{"compound": "2H-WS2 (P63/mmc) with Ru on 4.17% of the W sites (7.7×10²⁰ cm⁻³)", "system": "bulk layered crystal, periodic array of neutral dopants, at the undoped r2SCAN+rVV10 lattice, site symmetry mm2, no spin-orbit coupling", "method": "LAK on r2SCAN+rVV10 geometries", "remark": "not checked against measurements; another form is close in energy, and other methods may prefer it; the valence band edge is ill-defined", "calculated mean energy of the Ru d level in the gap (above the valence band edge) [eV]": 1.14, "calculated bottom of the Ru d level in the gap (above the valence band edge) [eV]": 0.920, "calculated top of the Ru d level in the gap (above the valence band edge) [eV]": 1.28, "filling of the Ru d level in the gap [%]": 0.0, "share on Ru of the Ru d level in the gap [%]": 36}